crystal & system & functional & remark & segregation energy at the most stable site, relative to an interstitial site in bulk TaN (negative = favourable) [eV] \\
\hline
O interstitial at the (11$\bar{2}$2) twin boundary in WC-type TaN & one solute atom per 0.84 nm² & DFT (r2SCAN) & not checked against measurements & -3.88 \\